{"compound": "Cu₃Pt₃Ti₂", "space_group": "R32", "system": "Pd substitutional on Pt (Pd_Pt), 1-in-12 replacement", "method": "vdW-DF2", "density of states within about 0.4 eV of the Fermi energy [states/eV per atom]": 0.425}
{"compound": "Hf₂TiC₂N", "space_group": "P3m1", "system": "P substitutional on C (P_C) (next to 3 Hf and 3 Ti), 1-in-8 replacement", "method": "PBEsol", "density of states within about 0.4 eV of the Fermi energy [states/eV per atom]": 0.283}
{"compound": "Zr₂Hf₂N₃", "space_group": "P1̄", "system": "neutral vacant Zr site (Va_Zr), periodic cell with 28 atoms", "method": "r2SCAN", "density of states within about 0.4 eV of the Fermi energy [states/eV per atom]": 0.332}
{"compound": "CoMoSi", "space_group": "Pnma", "method": "r2SCAN", "density of states within about 0.4 eV of the Fermi energy [states/eV per atom]": 0.774}
{"compound": "Cd4SnSe5", "space_group": "C2/m", "system": "Bi substituting for Cd (site 1 of 2), 1 in 12", "method": "HSE06", "density of states within about 0.4 eV of the Fermi energy [states/eV per atom]": 0.083}
{"compound": "Ga₂NbZr₃C₂", "space_group": "P3m1", "system": "neutral vacant C site (Va_C) (next to 6 Zr), periodic cell with 32 atoms", "method": "OFR2", "density of states within about 0.4 eV of the Fermi energy [states/eV per atom]": 0.435}
{"compound": "Hf₃N", "space_group": "P6₃22", "system": "Zr substitutional on Hf (Zr_Hf), 1-in-18 replacement", "method": "mBEEF", "density of states within about 0.4 eV of the Fermi energy [states/eV per atom]": 0.509}
{"compound": "In₂Ru", "space_group": "P4/mmm", "system": "neutral In-on-Ru antisite defect (In_Ru), periodic cell with 24 atoms", "method": "r2SCAN", "density of states within about 0.4 eV of the Fermi energy [states/eV per atom]": 0.402}
{"compound": "PdSrGe₃", "space_group": "I4mm", "method": "r2SCAN+D3(BJ)+SOC", "density of states within about 0.4 eV of the Fermi energy [states/eV per atom]": 0.320}
{"compound": "PtPS", "space_group": "P2₁3", "method": "MS-B86bl", "density of states within about 0.4 eV of the Fermi energy [states/eV per atom]": 0.486}
{"compound": "In₂AlMnBa", "space_group": "P4/mmm", "method": "r2SCAN", "density of states within about 0.4 eV of the Fermi energy [states/eV per atom]": 0.464, "modulus of rigidity (Hill average) [GPa]": 37.97, "E_VRH [GPa]": 95.10, "ν (Hill average)": 0.252, "longitudinal acoustic velocity (polycrystalline average) [km s⁻¹]": 4.369, "isotropic aggregate VS [km s⁻¹]": 2.515}
{"compound": "Ti₂LaSrO₆", "space_group": "I4̄2m", "system": "neutral La-on-Ti antisite defect (La_Ti), periodic cell with 40 atoms", "method": "PBEsol", "density of states within about 0.4 eV of the Fermi energy [states/eV per atom]": 0.225}
{"compound": "YZr2N3", "space_group": "P-3m1", "system": "Sc substituting for Zr, 1 in 8", "method": "HSE06", "density of states within about 0.4 eV of the Fermi energy [states/eV per atom]": 0.218}
{"compound": "Y₄AsTe₃", "space_group": "Cmmm", "system": "neutral vacant Te site (Va_Te) (site 2 of 2), periodic cell with 32 atoms", "method": "HSE06", "density of states within about 0.4 eV of the Fermi energy [states/eV per atom]": 0.414}
{"compound": "AlCoRuTa", "space_group": "F4̄3m", "system": "Ga substitutional on Al (Ga_Al), 1-in-8 replacement", "method": "r2SCAN+rVV10", "density of states within about 0.4 eV of the Fermi energy [states/eV per atom]": 0.344, "spin polarization near the Fermi level [%]": 96.57, "net spin magnetisation per cell [μB]": 8, "largest local magnetic moment (spin contribution) [μB]": 1.157}
{"compound": "Heusler GaMnCo₂", "space_group": "Fm3̄m", "system": "Mo substitutional on Mn (Mo_Mn), 1-in-8 replacement", "method": "MGGAC", "density of states within about 0.4 eV of the Fermi energy [states/eV per atom]": 0.705, "spin polarization near the Fermi level [%]": 1.68, "net spin magnetisation per cell [μB]": 33.76, "largest local magnetic moment (spin contribution) [μB]": 3.291}
{"compound": "L12 Cu₃Pd", "system": "Au substitutional on Cu (Au_Cu), 8.33% Au doping", "method": "r2SCAN", "density of states within about 0.4 eV of the Fermi energy [states/eV per atom]": 0.334}
{"compound": "TiV5W2", "space_group": "I4/mmm", "method": "HISS", "density of states within about 0.4 eV of the Fermi energy [states/eV per atom]": 0.913}
{"compound": "LaPd5P", "space_group": "P4/mmm", "system": "Se substituting for P, 1 in 4", "method": "r2SCAN", "density of states within about 0.4 eV of the Fermi energy [states/eV per atom]": 0.364}
{"compound": "IrCu3", "space_group": "P63/mmc", "system": "neutral Ir vacancy, 24-atom cell", "method": "HSE06", "density of states within about 0.4 eV of the Fermi energy [states/eV per atom]": 0.467}
{"compound": "ZnIrY", "space_group": "Cmcm", "method": "r2SCAN+rVV10", "density of states within about 0.4 eV of the Fermi energy [states/eV per atom]": 0.455}
{"compound": "Ga₃PtMg", "space_group": "I4mm", "system": "Li substitutional on Mg (Li_Mg), 11.1% Li doping", "method": "PBEsol", "density of states within about 0.4 eV of the Fermi energy [states/eV per atom]": 0.337}
{"compound": "Bi₃Ga₃Zr₁₀", "space_group": "P6̄2m", "system": "neutral vacant Bi site (Va_Bi), periodic cell with 32 atoms", "method": "vdW-DF", "density of states within about 0.4 eV of the Fermi energy [states/eV per atom]": 0.807}
{"compound": "Ni2Se3", "space_group": "R-3c", "system": "(0001) surface, 5.2 Å film", "method": "r2SCAN", "density of states within about 0.4 eV of the Fermi energy [states/eV per atom]": 0.598, "spin polarization near the Fermi level [%]": -27.99, "largest local magnetic moment (spin contribution) [μB]": 0.963}